First-principles data

optB88-vdW on rev-vdW-DF2 geometries gives an ordered monolayer of the carboxylic acid C7HF5O2 (R-COOH → RCOO* + ½ H2, R = pentafluorophenyl) on clean Pt(111) (3 molecules per square nanometre, with 1 in the computational cell) (remark: not checked against measurements) an energy change per molecule on reaction of the gas with the uncoated surface (negative if energy is released) of -0.74 eV.
optB88-vdW on rev-vdW-DF2 geometries predicts that an ordered monolayer of the phosphonic acid C8H19O3P (R-PO(OH)2 → RPO3H* + ½ H2, R = octyl) on unmodified ZrN (100) surface (3.82 molecules per square nanometre, with 2 in the computational cell) (remark: not checked against measurements) has an energy change per molecule on reaction of the gas with the uncoated surface (negative if energy is released) of -4.93 eV.
optB88-vdW on rev-vdW-DF2 geometries gives an ordered monolayer of the thiol C6HF5S (R-SH → RS* + H*, R = pentafluorophenyl, H* on a surface anion) on clean rutile SnO2(110) (2.33 molecules per square nanometre, with 1 in the computational cell) (remark: not checked against measurements; sensitive to the slab's thickness) an energy change per molecule on reaction of the gas with the uncoated surface (negative if energy is released) of -2.42 eV.